[r2SCAN ΔSCF] amorphous InGaZnO4 generated with a cooling rate of 270 K/ps, Zn atom (with a share of the trapped electrons; neighbours O at 1.92, 2.10 and 2.19 Å; nearest metal In at 2.68 Å; 1.73 Å from the defect) at an O vacancy (charge 0; the missing O was bonded to 1 In and 3 Zn; nearest metals In at 1.4 Å, Zn at 1.7 Å, Zn at 2.1 Å, Zn at 2.4 Å and Ga at 3.7 Å) (remark: not checked against measurements; a learned potential made the glass): ΔEB(Zn 2p) with respect to the pristine-film Zn average = 0.67 eV